Simulation summary

- Si2TiW (space group P2_1/m, #11): GGA-PBEsol near-Fermi-level density of states (DOS, window half-width ≈ 0.2 eV) 0.524 states/eV per atom, Hill shear modulus 104.8 GPa, aggregate Young's modulus Y (VRH) 267.1 GPa, Hill-averaged Poisson ratio 0.274, longitudinal wave velocity of the polycrystalline aggregate 6.329 km s⁻¹, transverse sound velocity vt of the polycrystalline aggregate 3.533 km s⁻¹